Relaxed structures from a DFT study of CHCHCH adsorbed on Pt(111)

They can include metastable forms and reference structures, such as a clean host or a free molecule. Learned potentials proposed many of the starting structures, and made any amorphous part.

A slab (C3H3Pt76), relaxed in rev-vdW-DF2 with the first 38 atoms held:
82
Lattice="12.1874 0 0 -6.0937 10.5546 0 0 0 22.5" pbc="T T F"
Pt 0 0 6
Pt 4.811 0.555 6
Pt 9.622 1.111 6
Pt 2.245 1.667 6
Pt 7.056 2.222 6
Pt -0.321 2.777 6
Pt 4.49 3.333 6
Pt 9.301 3.889 6
Pt 1.924 4.444 6
Pt 6.735 5 6
Pt -0.641 5.555 6
Pt 4.169 6.111 6
Pt -3.207 6.666 6
Pt 1.604 7.222 6
Pt 6.414 7.777 6
Pt -0.962 8.333 6
Pt 3.849 8.888 6
Pt -3.528 9.444 6
Pt 1.283 9.999 6
Pt 3.207 0.37 8.283
Pt 8.018 0.926 8.283
Pt 0.641 1.481 8.283
Pt 5.452 2.037 8.283
Pt 10.263 2.592 8.283
Pt 2.886 3.148 8.283
Pt 7.697 3.703 8.283
Pt 0.321 4.259 8.283
Pt 5.132 4.814 8.283
Pt -2.245 5.37 8.283
Pt 2.566 5.925 8.283
Pt 7.377 6.481 8.283
Pt 0 7.036 8.283
Pt 4.811 7.592 8.283
Pt -2.566 8.147 8.283
Pt 2.245 8.703 8.283
Pt -5.132 9.258 8.283
Pt -0.321 9.814 8.283
Pt 4.49 10.369 8.283
Pt 1.6 0.182 10.534
Pt 6.436 0.727 10.538
Pt 11.205 1.296 10.527
Pt 3.852 1.848 10.513
Pt 8.648 2.399 10.535
Pt 1.265 2.96 10.529
Pt -1.326 4.079 10.536
Pt 0.935 5.735 10.54
Pt -1.638 6.848 10.532
Pt 0.644 8.505 10.536
Pt -1.921 9.624 10.524
Pt 6.095 3.538 10.567
Pt 3.513 4.647 10.563
Pt 8.278 5.189 10.601
Pt 5.754 6.31 10.598
Pt 3.207 7.383 10.591
Pt -4.198 7.967 10.563
Pt 5.436 9.067 10.554
Pt 2.908 10.136 10.587
Pt 0.003 0.093 12.802
Pt 4.837 0.549 12.819
Pt 9.604 1.124 12.836
Pt 2.228 1.677 12.828
Pt 7.056 2.209 12.826
Pt -0.377 2.795 12.826
Pt 4.457 3.241 12.785
Pt 9.256 3.906 12.845
Pt 1.81 4.4 12.838
Pt -0.695 5.563 12.834
Pt 1.537 7.215 12.842
Pt -0.956 8.346 12.828
Pt -3.459 9.497 12.838
Pt 1.317 9.972 12.849
Pt 4.002 5.984 12.926
Pt -3.195 6.709 12.85
Pt 6.52 7.938 12.897
Pt 6.73 5.117 12.997
Pt 3.889 8.849 12.998
C 5.203 8.008 14.421
C 5.405 5.445 14.474
C 4.793 6.682 14.873
H 5.207 4.583 15.124
H 5.321 8.777 15.199
H 4.106 6.639 15.729

A slab (C3H3Pt76), relaxed in rev-vdW-DF2 with the first 38 atoms held:
82
Lattice="12.1874 0 0 -6.0937 10.5546 0 0 0 22.5" pbc="T T F"
Pt 0 0 6
Pt 4.811 0.555 6
Pt 9.622 1.111 6
Pt 2.245 1.667 6
Pt 7.056 2.222 6
Pt -0.321 2.777 6
Pt 4.49 3.333 6
Pt 9.301 3.889 6
Pt 1.924 4.444 6
Pt 6.735 5 6
Pt -0.641 5.555 6
Pt 4.169 6.111 6
Pt -3.207 6.666 6
Pt 1.604 7.222 6
Pt 6.414 7.777 6
Pt -0.962 8.333 6
Pt 3.849 8.888 6
Pt -3.528 9.444 6
Pt 1.283 9.999 6
Pt 3.207 0.37 8.283
Pt 8.018 0.926 8.283
Pt 0.641 1.481 8.283
Pt 5.452 2.037 8.283
Pt 10.263 2.592 8.283
Pt 2.886 3.148 8.283
Pt 7.697 3.703 8.283
Pt 0.321 4.259 8.283
Pt 5.132 4.814 8.283
Pt -2.245 5.37 8.283
Pt 2.566 5.925 8.283
Pt 7.377 6.481 8.283
Pt 0 7.036 8.283
Pt 4.811 7.592 8.283
Pt -2.566 8.147 8.283
Pt 2.245 8.703 8.283
Pt -5.132 9.258 8.283
Pt -0.321 9.814 8.283
Pt 4.49 10.369 8.283
Pt 1.613 0.192 10.55
Pt 6.394 0.747 10.54
Pt 11.231 1.303 10.55
Pt 8.659 2.406 10.541
Pt 6.082 3.515 10.532
Pt 8.361 5.169 10.538
Pt 5.783 6.286 10.529
Pt -1.587 6.833 10.534
Pt 3.207 7.405 10.539
Pt -4.155 7.955 10.537
Pt 0.638 8.52 10.529
Pt 5.455 9.062 10.518
Pt -1.927 9.629 10.541
Pt 2.885 10.189 10.538
Pt 3.81 1.855 10.588
Pt 1.286 2.96 10.602
Pt -1.25 4.04 10.589
Pt 3.512 4.627 10.567
Pt 0.976 5.724 10.567
Pt 4.797 0.571 12.843
Pt 9.617 1.116 12.835
Pt 7.066 2.23 12.829
Pt 4.522 3.343 12.836
Pt 9.327 3.885 12.843
Pt 6.761 5.002 12.827
Pt -0.642 5.578 12.839
Pt 4.217 6.14 12.82
Pt -3.192 6.662 12.833
Pt 1.597 7.283 12.822
Pt 6.439 7.767 12.825
Pt -0.965 8.352 12.831
Pt 3.846 8.897 12.829
Pt -3.52 9.435 12.837
Pt 1.276 10.022 12.827
Pt 6.074 10.491 12.777
Pt 2.235 1.665 12.995
Pt -0.301 2.761 12.995
Pt 1.976 4.559 12.961
C 0.932 2.128 14.56
C 1.89 4.357 14.908
H 0.55 1.242 15.084
C 1.388 3.192 15.417
H 2.238 5.171 15.55
H 1.323 3.049 16.504

A slab (C3H3Pt76), relaxed in rev-vdW-DF2 with the first 38 atoms held:
82
Lattice="12.1874 0 0 -6.0937 10.5546 0 0 0 22.5" pbc="T T F"
Pt 0 0 6
Pt 4.811 0.555 6
Pt 9.622 1.111 6
Pt 2.245 1.667 6
Pt 7.056 2.222 6
Pt -0.321 2.777 6
Pt 4.49 3.333 6
Pt 9.301 3.889 6
Pt 1.924 4.444 6
Pt 6.735 5 6
Pt -0.641 5.555 6
Pt 4.169 6.111 6
Pt -3.207 6.666 6
Pt 1.604 7.222 6
Pt 6.414 7.777 6
Pt -0.962 8.333 6
Pt 3.849 8.888 6
Pt -3.528 9.444 6
Pt 1.283 9.999 6
Pt 3.207 0.37 8.283
Pt 8.018 0.926 8.283
Pt 0.641 1.481 8.283
Pt 5.452 2.037 8.283
Pt 10.263 2.592 8.283
Pt 2.886 3.148 8.283
Pt 7.697 3.703 8.283
Pt 0.321 4.259 8.283
Pt 5.132 4.814 8.283
Pt -2.245 5.37 8.283
Pt 2.566 5.925 8.283
Pt 7.377 6.481 8.283
Pt 0 7.036 8.283
Pt 4.811 7.592 8.283
Pt -2.566 8.147 8.283
Pt 2.245 8.703 8.283
Pt -5.132 9.258 8.283
Pt -0.321 9.814 8.283
Pt 4.49 10.369 8.283
Pt 1.599 0.18 10.529
Pt 11.216 1.3 10.532
Pt 3.863 1.844 10.523
Pt 8.658 2.424 10.536
Pt 1.286 2.964 10.526
Pt 6.101 3.523 10.533
Pt -1.275 4.095 10.529
Pt 3.534 4.629 10.538
Pt 8.348 5.214 10.536
Pt 5.771 6.308 10.533
Pt -4.179 7.98 10.539
Pt 6.447 0.729 10.599
Pt 0.981 5.762 10.556
Pt -1.583 6.891 10.567
Pt 3.204 7.413 10.558
Pt 0.665 8.537 10.592
Pt 5.406 9.079 10.579
Pt -1.901 9.622 10.572
Pt 2.871 10.184 10.594
Pt 0.001 0.031 12.828
Pt 4.778 0.638 12.822
Pt 9.651 1.199 12.815
Pt 2.243 1.677 12.824
Pt -0.306 2.796 12.822
Pt 4.5 3.363 12.838
Pt 9.307 3.947 12.828
Pt 1.939 4.399 12.836
Pt 6.75 5.062 12.829
Pt -0.641 5.54 12.825
Pt 4.203 6.099 12.828
Pt -3.187 6.715 12.832
Pt 6.42 7.811 12.836
Pt -3.532 9.479 12.833
Pt 7.057 2.348 12.852
Pt 1.634 7.095 12.893
Pt -0.912 8.325 12.948
Pt 3.852 8.889 12.964
Pt 1.264 10.21 13.078
C 2.521 9.193 14.445
C 0.273 8.934 14.451
C 1.507 8.138 14.712
H -0.248 9.412 15.293
H 2.925 9.779 15.284
H 1.583 7.468 15.582

A slab (C3H3Pt76), relaxed in rev-vdW-DF2 with the first 38 atoms held:
82
Lattice="12.1874 0 0 -6.0937 10.5546 0 0 0 22.5" pbc="T T F"
Pt 0 0 6
Pt 4.811 0.555 6
Pt 9.622 1.111 6
Pt 2.245 1.667 6
Pt 7.056 2.222 6
Pt -0.321 2.777 6
Pt 4.49 3.333 6
Pt 9.301 3.889 6
Pt 1.924 4.444 6
Pt 6.735 5 6
Pt -0.641 5.555 6
Pt 4.169 6.111 6
Pt -3.207 6.666 6
Pt 1.604 7.222 6
Pt 6.414 7.777 6
Pt -0.962 8.333 6
Pt 3.849 8.888 6
Pt -3.528 9.444 6
Pt 1.283 9.999 6
Pt 3.207 0.37 8.283
Pt 8.018 0.926 8.283
Pt 0.641 1.481 8.283
Pt 5.452 2.037 8.283
Pt 10.263 2.592 8.283
Pt 2.886 3.148 8.283
Pt 7.697 3.703 8.283
Pt 0.321 4.259 8.283
Pt 5.132 4.814 8.283
Pt -2.245 5.37 8.283
Pt 2.566 5.925 8.283
Pt 7.377 6.481 8.283
Pt 0 7.036 8.283
Pt 4.811 7.592 8.283
Pt -2.566 8.147 8.283
Pt 2.245 8.703 8.283
Pt -5.132 9.258 8.283
Pt -0.321 9.814 8.283
Pt 4.49 10.369 8.283
Pt 1.605 0.177 10.533
Pt 6.414 0.75 10.536
Pt 11.225 1.292 10.538
Pt 3.853 1.858 10.534
Pt 8.66 2.411 10.536
Pt 1.281 2.963 10.537
Pt -1.286 4.077 10.534
Pt 3.53 4.631 10.54
Pt 0.955 5.745 10.533
Pt 3.214 7.402 10.534
Pt 0.636 8.518 10.531
Pt 5.463 9.057 10.527
Pt -1.926 9.631 10.542
Pt 2.888 10.182 10.534
Pt 6.111 3.542 10.578
Pt 8.335 5.196 10.596
Pt 5.793 6.271 10.59
Pt -1.628 6.847 10.58
Pt -4.15 7.94 10.59
Pt 0 0.022 12.83
Pt 4.81 0.571 12.834
Pt 9.621 1.116 12.832
Pt 2.237 1.688 12.829
Pt 7.054 2.212 12.831
Pt -0.316 2.786 12.831
Pt 4.47 3.333 12.826
Pt 9.322 3.874 12.812
Pt 1.925 4.458 12.83
Pt -0.618 5.561 12.83
Pt 4.14 6.137 12.836
Pt 1.6 7.242 12.829
Pt 6.384 7.832 12.829
Pt -0.94 8.363 12.829
Pt 3.844 8.91 12.829
Pt -3.529 9.49 12.838
Pt 1.289 10.009 12.829
Pt 6.703 5.006 13.016
Pt -3.193 6.711 13.012
C 6.884 5.107 14.934
C -3.325 6.553 14.931
H 6.141 4.565 15.533
H -2.575 7.088 15.527
C 7.882 5.82 15.595
H 7.894 5.805 16.693

A slab (C3H3Pt76), relaxed in rev-vdW-DF2 with the first 38 atoms held:
82
Lattice="12.1874 0 0 -6.0937 10.5546 0 0 0 22.5" pbc="T T F"
Pt 0 0 6
Pt 4.811 0.555 6
Pt 9.622 1.111 6
Pt 2.245 1.667 6
Pt 7.056 2.222 6
Pt -0.321 2.777 6
Pt 4.49 3.333 6
Pt 9.301 3.889 6
Pt 1.924 4.444 6
Pt 6.735 5 6
Pt -0.641 5.555 6
Pt 4.169 6.111 6
Pt -3.207 6.666 6
Pt 1.604 7.222 6
Pt 6.414 7.777 6
Pt -0.962 8.333 6
Pt 3.849 8.888 6
Pt -3.528 9.444 6
Pt 1.283 9.999 6
Pt 3.207 0.37 8.283
Pt 8.018 0.926 8.283
Pt 0.641 1.481 8.283
Pt 5.452 2.037 8.283
Pt 10.263 2.592 8.283
Pt 2.886 3.148 8.283
Pt 7.697 3.703 8.283
Pt 0.321 4.259 8.283
Pt 5.132 4.814 8.283
Pt -2.245 5.37 8.283
Pt 2.566 5.925 8.283
Pt 7.377 6.481 8.283
Pt 0 7.036 8.283
Pt 4.811 7.592 8.283
Pt -2.566 8.147 8.283
Pt 2.245 8.703 8.283
Pt -5.132 9.258 8.283
Pt -0.321 9.814 8.283
Pt 4.49 10.369 8.283
Pt 1.622 0.177 10.53
Pt 6.407 0.767 10.527
Pt 11.236 1.288 10.527
Pt 3.843 1.87 10.528
Pt 8.659 2.417 10.52
Pt 1.284 2.969 10.542
Pt 6.092 3.55 10.536
Pt -1.274 4.075 10.532
Pt 3.514 4.65 10.539
Pt 5.759 6.313 10.543
Pt 5.462 9.059 10.535
Pt 2.894 10.183 10.522
Pt 8.354 5.223 10.566
Pt 0.948 5.749 10.575
Pt -1.587 6.864 10.586
Pt 3.155 7.408 10.6
Pt -4.141 7.95 10.587
Pt 0.636 8.519 10.57
Pt -1.895 9.623 10.6
Pt 0.007 0.006 12.83
Pt 4.8 0.72 12.846
Pt 9.646 1.127 12.82
Pt 2.243 1.708 12.843
Pt 7.054 2.298 12.828
Pt -0.312 2.728 12.837
Pt 4.481 3.411 12.832
Pt 9.285 3.859 12.795
Pt 1.93 4.46 12.844
Pt 6.748 5.049 12.832
Pt 4.177 6.155 12.845
Pt 6.45 7.797 12.847
Pt 3.862 8.915 12.826
Pt 1.333 10.122 12.776
Pt -0.63 5.431 12.88
Pt -0.99 8.597 12.95
Pt -3.56 9.522 12.854
Pt -3.108 6.709 12.996
Pt 1.566 7.229 13.004
C -1.614 6.286 14.417
C 0.382 7.898 14.483
C -0.931 7.495 14.876
H 0.865 8.643 15.129
H -2.066 5.649 15.192
H -1.375 8.017 15.736
